Formula  Space group  Case  Functional  Vacuum work function [eV]  expt.
palladium silicide (Pd2Si)  P-62m  (10-10) face, film thickness 5.6 Å  DFT (PBEsol)  4.7  Pd2Si (P-62m): work function 5.1 eV (approximate mid-value of reported values)